ThPtAs (No. 156) was studied in r2SCAN, where its electrons per atom (filled shells, As 4s) equals 1.5, its band centre from the Fermi level (filled shells, As 4s) equals -12.09 eV, its electrons per atom (filled shells, As 4p) equals 3.6 and its band centre from the Fermi level (filled shells, As 4p) equals -4.24 eV.